Calculated properties

crystal, space group, method, average volume per atom [A^3/atom]
Au2AgGe, Amm2, r²SCAN, 18